DFT results

According to PBEsol, AgAlSiTe4 (I-4) (uniaxial strain ε = +1.6% along [001]) has a m_e* of 0.39 m₀.

According to r2SCAN-L, CdS4Te2Zn5 (R3) has a m_e* of 0.17 m₀.

According to mBJ, La2NaTe4Tl (P2/m) (remark: doubtful) has a m_e* of 0.94 m₀.

At the r²SCAN level, a sheet of ordered W0.5Mo0.5S1.5Se0.5 (+2% in-plane uniaxial strain perpendicular to the shortest lattice vector) shows a m_e* of 0.37 m₀.

According to WC, As2CdLaLi (P3m1) has a m_e* of 0.43 m₀.

At the PBEsol level, F2H4K3Tl3 (C2) (at the lattice parameters of Cs3K3H4F2) shows a m_e* of 0.61 m₀.

At the r²SCAN level, Pb4Se2SnTe3 (R3m) (remark: doubtful) shows a m_e* of 0.15 m₀.

At the TASK level, Mg6SeTe5 (C2/m) (remark: doubtful) shows a m_e* of 0.28 m₀.

At the PBEsol level, Cs2La2OSe3 (P3m1) shows a m_e* of 0.67 m₀.

At the r²SCAN level, Na2NbO4Tl (I-42m) (ε_biax = -1% in the (110) plane) shows a m_e* of 0.65 m₀.

At the HISS level, C15H15N3O2 (P-1) (remark: doubtful) shows a m_e* of 4.38 m₀.

At the PBEsol level, CaO3Pd (P63/mmc) shows a m_e* of 0.88 m₀.